DFT results

Compound	Symmetry	Case	Theory	Remark	Result
Ti<sub>3</sub>Ta<sub>2</sub>C<sub>5</sub>	Immm	-	PET-OMat-S (machine-learned potential)	without LO-TO splitting	highest phonon wavenumber at q = 0 (without LO–TO splitting) 661 1/cm
Ni2GaSi	P4/mmm	Co substituting for Ni, 1 in 16	SOGGA	doubtful: it includes the strain energy of another functional's geometry	energy of substitution -0.06 eV
(010) Al<sub>3</sub>Cu<sub>2</sub>NiHf<sub>2</sub>Sc surface	Amm2	11.1 Å slab	r2SCAN+rVV10	-	WF 3.66 eV
Co<sub>2</sub>Ti<sub>2</sub>ZrSi<sub>3</sub>	Cmcm	-	r²SCAN	-	average DOS within approximately ±0.4 eV of the Fermi level 0.727 states/eV per atom; mixing energy relative to Zr<sub>3</sub>Co<sub>2</sub>Si<sub>3</sub> and Ti<sub>3</sub>Co<sub>2</sub>Si<sub>3</sub> in the Cmcm structure 11.48 meV/atom